Simulation summary

When Sc2Al3BN6 [R3] (+1% biaxial strain in the (0001) plane) is calculated with DFT (PBEsol), the volume per atom is 10.7 A^3/atom.
When RbTlP [C2/m] is calculated with DFT (PBEsol), the polycrystalline shear modulus in the Voigt-Reuss-Hill approximation is 17.00 GPa, the Young's modulus (Voigt–Reuss–Hill average) is 41.82 GPa, the Poisson's ratio (Hill) is 0.230, the vL (polycrystal) is 2.825 km s⁻¹, the isotropic aggregate VS is 1.673 km s⁻¹ and the Debye temperature (elastic) is 179.1 K.